First-principles data

Task: estimate the HSE06 on r2SCAN geometries result for an In atom (bonded to 5 O at 2.06 to 2.51 Å) in amorphous InGaZnO4 (cooled at 3 K/ps) (defect-free, quenched sample 3) (remark: such values missed their lab check, which had only other elements; a learned potential made the glass).
Answer: C_Q(¹¹⁵In) 183 MHz